Simulation summary

Compound  Symmetry  System  Functional  Remark  Migration barrier for diffusion in three dimensions (without zero-point energy) [eV]  Migration barrier for diffusion in three dimensions (with zero-point energy from r2SCAN) [eV]
TiSi2 (titanium disilicide)  Fddd, no. 70  migration of the helium interstitial  RPBE on rescaled r²SCAN geometries  not checked against measurements  0.22  0.18